Calculated properties

crystal	symmetry	case	functional	remark	result
CoMo3	No. 71	-0.5% axial strain in the [001] direction	DFT-PBEsol	-	wavenumber of the lowest-lying optical phonon at the Brillouin zone centre (negative if imaginary) 123.9 cm-1
BAlAs2	No. 25	-	DFT-PBEsol	-	atomic volume 17.8 Å^3/atom
CaReBr5Cl	P1	-	DFT-HSE06	not the ground state	calculated band gap 2.53 eV
HfCuZn2	No. 216	-	HSE12	without LO-TO splitting	ω_max(Γ) 199 cm-1